Calculated properties

Ta on Al's site in alpha-Al2O3 (space group R-3c) (charge 0, spin 1, about C3 symmetry, nucleus: Ta with 6 O at 2.04 to 2.12 Å, part of the defect and with the most spin) was studied in HSE (remark: transition-metal guests' couplings missed their lab check; much of the isotropic part may be the PAW potential's error; the PAW potential made test molecules' isotropic parts too large; the orbital term is left out, and may be large; the isotropic part lacks core polarization; in a test radical the isotropic part was over 25% off the all-electron value), where its ¹⁸¹Ta hyperfine matrix eigenvalue with the smallest absolute value equals -453 MHz, its A(¹⁸¹Ta) principal component (intermediate in magnitude) equals -453 MHz and its tantalum-181 principal hyperfine parameter of greatest magnitude equals -548 MHz.